Computed values

When an O atom (in a molecule with no bond to the surface; bonded to H and C; accepting 2 H bonds from O, donating an H bond to O) of intact adsorbed iPrOH on α-Al2O3 (0001) (hydroxylated, bridging OH: 15.3 nm⁻²) (0.73 nm⁻² coverage) is calculated with r2SCAN+rVV10, the bond distance R(O–H) is 1.00 Å, the bond distance R(O–C) is 1.42 Å, the shortest H···acceptor distance among hydrogen bonds accepted from O is 1.97 Å, the H···acceptor distance of the hydrogen bond donated to O is 1.63 Å and the perpendicular height above the outermost heavy atom of the adsorbate-free substrate is 2.3 Å. We ran r2SCAN+rVV10 on an O atom (in C6H15O3Ti; bonded to H and Ti; accepting an H bond from O, donating an H bond to O) of the adsorbed product of the step O-Ti(OiPr)3* + H2O → O-Ti(OH)(OiPr)2* + iPrOH (earlier: Ti(OiPr)4 binds at O-H and loses OiPr as iPrOH) on hydroxylated anatase TiO2(001) surface (4.7 terminal OH/nm²) (0.78 nm⁻² coverage) (remark: the real surface's full reconstruction is left out; the product may have lower forms) and found that its bond distance R(O–H) is 0.97 Å, its bond distance R(O–Ti) is 1.86 Å, its d(H···A) of the H-bond accepted from O is 1.74 Å, its H···acceptor distance of the hydrogen bond donated to O is 2.25 Å and its perpendicular height above the outermost heavy atom of the adsorbate-free substrate is 1.4 Å. We ran r2SCAN+rVV10 on an O atom (bonded to H and C; donating an H bond to O) of intact adsorbed HCOOH on bare, unpassivated amorphous InGaZnO4 (0.86 nm⁻² coverage) (remark: one small patch, and a learned potential made the glass; at best metastable, as a reacted form is lower) and found that its bond distance R(O–H) is 1.03 Å, its bond distance R(O–C) is 1.28 Å, its H···acceptor distance of the hydrogen bond donated to O is 1.61 Å and its perpendicular height above the outermost heavy atom of the adsorbate-free substrate is 0.8 Å. When an O atom (in Cl2HHfO; bonded to H and Hf, and to Hf of the surface) of the adsorbed product of the step O-HfCl3* + H2O → O-HfCl2(OH)* + HCl (earlier: HfCl4 binds at O-H and loses Cl as HCl) on OH-terminated m-HfO2(-111) (terminal OH: 2.3 nm⁻², bridging OH: 2.3 nm⁻²) (0.76 nm⁻² coverage) is calculated with r2SCAN+rVV10 (remark: the product may have lower forms), the bond distance R(O–H) is 0.97 Å, the bond distance R(O–Hf) is 2.08 Å, the length of the O-Hf bond to the substrate is 2.18 Å and the perpendicular height above the outermost heavy atom of the adsorbate-free substrate is 0.5 Å. When a surface O atom (bonded to H and 2 Ta; 1.8 Å below the surface's top heavy atom; one of 2 alike) of amorphous Ta2O5 bearing 4.7 OH groups per square nanometer is calculated with r2SCAN+rVV10 (remark: one small patch, and a learned potential made the glass; the surface is metastable, as it has a lower form), the bond distance R(O–H) is 0.97 Å, the shortest O–Ta bond length is 2.09 Å and the longest O-Ta bond distance is 2.17 Å. We ran r2SCAN+rVV10 on an O atom (in a molecule with no bond to the surface; bonded to H and C; donating an H bond to O) of intact adsorbed tBuCOOH on (101) surface of α-cristobalite SiO2 with a single-silanol density of 4.9 nm⁻² (0.61 nm⁻² coverage) and found that its bond distance R(O–H) is 0.99 Å, its bond distance R(O–C) is 1.31 Å, its H···acceptor distance of the hydrogen bond donated to O is 1.69 Å and its perpendicular height above the outermost heavy atom of the adsorbate-free substrate is 1.6 Å. We ran r2SCAN+rVV10 on an O atom (bonded to H and C; donating an H bond to O) of intact adsorbed acetylacetone (enol) on clean Cu(111) (1.14 nm⁻² coverage) and found that its bond distance R(O–H) is 1.02 Å, its bond distance R(O–C) is 1.32 Å, its H···acceptor distance of the hydrogen bond donated to O is 1.57 Å and its perpendicular height above the outermost heavy atom of the adsorbate-free substrate is 2.7 Å. We ran r2SCAN+rVV10 on an O atom (bonded to H and C) of intact adsorbed acetic acid on clean Ir(111) (0.98 nm⁻² coverage) and found that its bond distance R(O–H) is 1.00 Å, its bond distance R(O–C) is 1.30 Å and its perpendicular height above the outermost heavy atom of the adsorbate-free substrate is 3.0 Å. We ran r2SCAN+rVV10 on an O atom (in OH; bonded to H, and to Zr of the surface; accepting an H bond from O) of reacted H2O (split into OH (on Zr) and H (on O)) on bare monoclinic ZrO2(-111) (coverage 0.75 per nm²) (remark: other products may be lower) and found that its bond distance R(O–H) is 0.96 Å, its length of the O-Zr bond to the substrate is 2.05 Å, its d(H···A) of the H-bond accepted from O is 1.80 Å and its perpendicular height above the outermost heavy atom of the adsorbate-free substrate is 0.7 Å. We ran r2SCAN+rVV10 on an O atom (in C5H3F6O2; bonded to H and C; donating an H bond to O) of reacted hexafluoroacetylacetone (enol) (turned into C5H3F6O2 (with H from the slab, on Si)) on Si(111) surface with each outermost Si atom capped by one H atom (0.87 nm⁻² coverage) (remark: other products may be lower) and found that its bond distance R(O–H) is 0.97 Å, its bond distance R(O–C) is 1.34 Å, its H···acceptor distance of the hydrogen bond donated to O is 1.90 Å and its perpendicular height above the outermost heavy atom of the adsorbate-free substrate is 3.3 Å. We ran r2SCAN+rVV10 on a surface O atom (bonded to H and Ga, and to Hf of the adsorbate; 0.3 Å below the adsorbate-free surface's top heavy atom; one of 2 alike) beside the adsorbed product of the step O-H* + HfCl4 → O-HfCl3* + HCl on hydroxylated β-Ga2O3(010) (5.8 terminal OH/nm², 5.8 bridging OH/nm²) (0.73 nm⁻² coverage) (remark: the product may have lower forms) and found that its bond distance R(O–H) is 0.96 Å, its bond distance R(O–Ga) is 1.93 Å and its O–Hf bond length to the adsorbate is 2.18 Å. When an O atom (in C2H2F3O2; bonded to H and C) of reacted CF3COOH (turned into C2H2F3O2 (with H from the slab, on Ru)) on 1 ML H(fcc)/Ru(0001) (0.99 nm⁻² coverage) is calculated with r2SCAN+rVV10 (remark: other products may be lower), the bond distance R(O–H) is 0.97 Å, the bond distance R(O–C) is 1.38 Å and the perpendicular height above the outermost heavy atom of the adsorbate-free substrate is 3.4 Å.